Simulation summary

crystal	system	functional	remark	binding energy (positive if bound) relative to interstitial H 5.0 Å into the amorphous HfO2 (Fermi level at the CBM of amorphous HfO2) [eV]
an O vacancy with added H near the interface of amorphous HfO2 on amorphous SiO2 (model 2)	1.0 Å into the amorphous HfO2 from interface 1	DFT-HSE06	one site in one model; not checked against measurements	-1.46